Q: What does r2SCAN+rVV10 give for a C atom (in C10H9Ru; bonded to 2 C and Ru, and to 3 Co of the surface) of reacted RuCp2 (split into C10H9Ru (on Co) and H (on Co)) on Co(0001) (clean surface) (coverage 1.19 per nm²) (remark: other products may be lower)?
A: The shortest bond length C-C is 1.46 Å, the longest bond length C-C is 1.47 Å, the bond length C-Ru is 2.23 Å, the shortest bond length C-Co (to the surface) is 2.00 Å, the longest bond length C-Co (to the surface) is 2.33 Å and the height above the adsorbate-free surface's top heavy atom is 1.7 Å.

Q: What does r2SCAN+rVV10 give for a C atom (bonded to 3 C and Pt) of gaseous trimethyl(methylcyclopentadienyl)platinum (Pt(MeCp)Me3) (isolated molecule)?
A: The shortest bond length C-C is 1.42 Å, the longest bond length C-C is 1.49 Å and the bond length C-Pt is 2.35 Å.

Task: estimate the r2SCAN+rVV10 result for a C atom (bonded to 4 C) of intact adsorbed tBuCOOH on hydroxylated monoclinic HfO<sub>2</sub> (-111) facet with 2.3 terminal OH and 2.3 μ-OH groups per nm² (coverage 0.76 per nm²) (remark: at best metastable, as a reacted form is lower).
Answer: shortest bond length C-C 1.52 Å, longest bond length C-C 1.54 Å and height above the adsorbate-free surface's top heavy atom 2.6 Å

Q: What does r2SCAN+rVV10 give for a C atom (bonded to 2 C and O) of intact adsorbed hexafluoroacetylacetone (enol) on (111)-oriented TiN with O on every N site of the next growth layer and H attached to one of every three such O atoms (coverage 1.08 per nm²) (remark: an idealized termination; a bond of the surface opens)?
A: The shortest bond length C-C is 1.34 Å, the longest bond length C-C is 1.50 Å, the bond length C-O is 1.36 Å and the height above the adsorbate-free surface's top heavy atom is 2.9 Å.

Task: estimate the r2SCAN+rVV10 result for a C atom (bonded to 3 C and As) of gaseous (tert-butyl)arsine (AsH2(tBu)) (isolated molecule).
Answer: shortest bond length C-C 1.52 Å, longest bond length C-C 1.53 Å and bond length C-As 2.01 Å

Task: estimate the r2SCAN+rVV10 result for a C atom (in C11H22HfN3; bonded to 2 C and Hf, and to Al and Ru of the surface) of reacted HfCp(NMe2)3 (split into C11H22HfN3 (on Al and Ru) and H (on Ru)) on clean RuAl(110) (coverage 1.00 per nm²) (remark: other products may be lower).
Answer: shortest bond length C-C 1.46 Å, longest bond length C-C 1.49 Å, bond length C-Hf 2.53 Å, bond length C-Al (to the surface) 2.14 Å, bond length C-Ru (to the surface) 2.21 Å and height above the adsorbate-free surface's top heavy atom 1.7 Å

Task: estimate the r2SCAN+rVV10 result for a C atom (in C8H13Pt; bonded to 3 C and Pt) of reacted Pt(MeCp)Me3 (split into C8H13Pt (on W) and CH3 (on W)) on bare W(110) (coverage 0.88 per nm²) (remark: other products may be lower).
Answer: shortest bond length C-C 1.46 Å, longest bond length C-C 1.50 Å, bond length C-Pt 2.31 Å and height above the adsorbate-free surface's top heavy atom 2.9 Å

Task: estimate the r2SCAN+rVV10 result for a C atom (in C6H10; bonded to 2 C, and to C of the surface) of reacted 3-hexyne (turned into C7H13 (with CH3 from the slab, on Si)) on α-cristobalite SiO<sub>2</sub> (101) with a trimethylsiloxy grafting density of 2.4 nm⁻² and a surface OH density of 2.4 nm⁻² (coverage 0.61 per nm²) (remark: one of several forms of this termination; other products may be lower).
Answer: shortest bond length C-C 1.35 Å, longest bond length C-C 1.51 Å, bond length C-C (to the surface) 1.50 Å and height above the adsorbate-free surface's top heavy atom 0.4 Å